Calculated properties

Calculations on RhCu2Al4 [Cmmm] with MS2 yield a D(E) averaged from about 0.2 eV below to about 0.2 eV above E_F of 0.248 states/eV per atom.
Calculations on rhombohedral SrNiCuZn [#160] with WC yield a D(E) averaged from about 0.2 eV below to about 0.2 eV above E_F of 0.483 states/eV per atom and an avg. Fermi velocity v_F of 5.038 10⁵ m/s.
Calculations on NbSn2Te6 [C2/m] with r²SCAN+rVV10 yield a D(E) averaged from about 0.2 eV below to about 0.2 eV above E_F of 0.636 states/eV per atom.
With GGA-PBEsol, we obtain for cubic WCo7 [#225] a D(E) averaged from about 0.2 eV below to about 0.2 eV above E_F of 1.059 states/eV per atom, a degree of spin polarisation around E_F of -47.32 % and a largest local spin magnetic moment μ_spin of 1.814 μB.
Calculations on hexagonal CrV3C2N2 [#187] with r²SCAN yield a D(E) averaged from about 0.2 eV below to about 0.2 eV above E_F of 0.491 states/eV per atom, a degree of spin polarisation around E_F of 22.05 % and a largest local spin magnetic moment μ_spin of 0.949 μB.
Calculations on tetragonal AuInSn4 [#119] with LAK yield a D(E) averaged from about 0.2 eV below to about 0.2 eV above E_F of 0.522 states/eV per atom.
With GGA-PBEsol, we obtain for trigonal NaCu2LaAs2 [#164] (cell parameters taken from NaCu2LaP2) a D(E) averaged from about 0.2 eV below to about 0.2 eV above E_F of 0.156 states/eV per atom.
With r²SCAN, we obtain for triclinic Ag5Sn2 [#2] a D(E) averaged from about 0.2 eV below to about 0.2 eV above E_F of 0.305 states/eV per atom.